Calculated properties

compound, symmetry, system, theory, remark, result, experimental value
NiAs-type AlP, P63/mmc, "Li substituting for Al, 1 in 18", GGA-PBEsol, -, density of states within about 0.4 eV of the Fermi level 0.298 states/eV per atom, -
LaAuS2(001) surface, Pmma, thickness t = 5.8 Å, HSE, -, calculated band gap 1.9 eV, -
bct elemental tin(001) surface, I4/mmm, thickness t = 11.8 Å, r²SCAN, -, work function 4.2 eV, "Sn (A5, I41/amd): work function 4.31 eV (photoelectric)"
Ti4InSiC2(11-20) surface, P-6m2, thickness t = 7.7 Å, r²SCAN, -, mean distance to the nearest neighbour 2.223 Å; distance between the film's outermost nuclei 6.190 Å; shortest distance between two atoms 1.974 Å, -
Y3Ag8, -, "(001) slab, film thickness ~11 Å, {210}-oriented with respect to the parent cubic axes, Li in place of the outermost Ag", HSE12s, -, density of states within about 0.2 eV of the Fermi level 0.425 states/eV per atom, -
InGa2As2Sb(100) surface, I-4m2, thickness t = 10.5 Å, r²SCAN, -, surface energy 0.6 J/m², -
LaCoPdSb2, P4/nmm, "(110) surface, 9.0 Å film", GGA-PBEsol, -, density of states within about 0.2 eV of the Fermi level 0.700 states/eV per atom, -
Co2Cu2Al, R-3m, -, MACE-MPA-0 (machine-learned potential), -, lowest optical phonon at the zone centre (negative if imaginary) 68.98 cm⁻¹, -
Ba2InO3Br(100) surface, P4/nmm, thickness t = 8.5 Å, N12-SX, -, ionization energy 5.5 eV, -
SrReF6(001) surface, Fm-3m, thickness t = 13.0 Å, r²SCAN, -, magnetic moment 0.4 μB per atom, -
ordered In0.75Ga0.25P, I2_12_12_1, -, r²SCAN, -, lattice constant a 5.788 Å; lattice constant b 5.805 Å; lattice constant c 23.12 Å, -
Ti5Sn, Cmmm, -, r²SCAN, -, formation energy -0.2 eV per atom, -
CaIrIn2(010) surface, Cmcm, thickness t = 10.4 Å, HSE, -, work function 2.7 eV, -
Zr6Fe7(10-11) surface, R-3m, thickness t = 8.5 Å, r²SCAN, doubtful: it includes the strain energy of another functional's geometry, surface energy 2.1 J/m², -
Fe5B2Si, I4/mcm, "Ni-for-Fe substitution (NiFe) (3-fold site), sublattice concentration 1/20", r²SCAN, -, substitution energy 0.2 eV, -
In3GaSe3S, Pmc2_1, "2D form, number of layers: 2", HSE06+D3, -, calculated band gap 2.0 eV, -